Compound & Space group & Method & Hyperbolic spectral bandwidth Δ(ħω) [eV] & Mean ε2 over 800–2500 nm (interband only, no Drude term) \\
\hline
Sc2Zn5Al & Amm2 & r2SCAN & 0.00 & 40 \\
Ag$_8$Ga$_6$Zn & R-3, no. 148 & r2SCAN & 0.00 & 65 \\
Al$_2$Ni$_8$Sb & C2/m, no. 12 & r2SCAN & 0.00 & 40 \\
Ag3ZnGaAl & P21/m & r2SCAN & 0.00 & 72 \\
BaHg$_4$ & I4/mmm, no. 139 & r2SCAN & 0.00 & 33 \\
NiTi$_4$Zr & P4/mmm, no. 123 & r2SCAN & 0.00 & 52 \\
In$_7$La$_3$Ni$_2$ & Cmmm, no. 65 & r2SCAN & 0.00 & 40 \\
Ni8Si2P & C2/m & r2SCAN & 0.00 & 36 \\
Pd2InGa & P4/mmm & r2SCAN & 0.00 & 10 \\
CuS$_3$Y$_4$ & Cmmm, no. 65 & r2SCAN & 0.00 & 24 \\
CuPtZr$_4$ & Cmmm, no. 65 & r2SCAN & 0.00 & 47 \\
Ag$_2$Al$_3$Zn$_2$ & C2/m, no. 12 & r2SCAN & 0.00 & 59 \\
SrPd5P3 & Cmcm & r2SCAN & 0.00 & 36 \\
Pd5Bi6 & Immm & r2SCAN & 0.00 & 43 \\
Ag$_2$Mg$_7$ & P-3m1, no. 164 & r2SCAN & 0.00 & 56 \\
AgCLa$_2$Os & P4/mmm, no. 123 & r2SCAN & 0.00 & 19 \\
La3Sb2S & Immm & r2SCAN+rVV10 & 0.00 & 1.9 \\
CaCuAg & P-6m2 & r2SCAN & 0.24 & 12 \\
AgZn3 & Cmcm & r2SCAN & 0.00 & 19 \\
AgBa$_2$Pt$_3$Si$_4$ & P-4m2, no. 115 & r2SCAN & 0.00 & 36 \\
BaAuIn5 & P4/mmm & r2SCAN & 0.00 & 50 \\
AgInPt$_2$ & P4/mmm, no. 123 & r2SCAN & 0.00 & 47 \\
Al$_4$AuPt$_2$ & C2/m, no. 12 & r2SCAN & 0.10 & 29 \\
Y3Mg3AgAl2 & P-62m & r2SCAN & 0.00 & 38 \\
CoFeMgP$_2$ & I-4m2, no. 119 & r2SCAN & 0.00 & 24 \\
CuY$_2$Zr & P4/mmm, no. 123 & r2SCAN & 0.00 & 41 \\
CaCuF$_6$ & R-3m, no. 166 & r2SCAN & 0.11 & 1.7 \\
CaCu$_5$Sc$_4$ & P4/mmm, no. 123 & r2SCAN & 0.00 & 25 \\
Au$_2$GaGe & R3m, no. 160 & r2SCAN & 0.00 & 60 \\
Co$_3$NiV$_{12}$ & Pmmm, no. 47 & r2SCAN & 0.00 & 72 \\
Mg$_2$Pd$_2$Zn$_3$ & C2/m, no. 12 & r2SCAN & 0.00 & 34 \\
Ca$_5$Rh$_3$ & P6$_3$/mcm, no. 193 & r2SCAN & 0.00 & 30 \\